Computed values

α-cristobalite SiO2(101) with 4.9 single silanols per nm², band of the O-H stretch of weakly hydrogen-bonded OH bonded to Si (2 modes per cell) at the reacting site before the step O-HfCl3* + N2H4 → O-HfCl2(NHNH2)* + HCl (earlier: HfCl4 binds at O-H and loses Cl as HCl), 1.6 nm² cell by r²SCAN+rVV10 (remark: such values missed their lab check in r2SCAN+rVV10; rough for a hydrogen-bonded group) → ν_anh (Morse estimate) 3589 cm-1